| compound | symmetry | case | method | remark | result |
|---|---|---|---|---|---|
| Cs2NaZnF6 | No. 225 | -0.5% biaxial strain parallel to (111) | r2SCAN+SOC | doubtful: the average over energy may be far from the value at the Fermi level itself, and can even change the other way | density of states within about 0.2 eV of the Fermi energy 0.919 states/eV per atom |
| MnTiSb2 | P-3m1 | spins up-up-down | r²SCAN | doubtful | energy relative to the solution from a ferromagnetic initial guess 103.3 meV per Mn atom |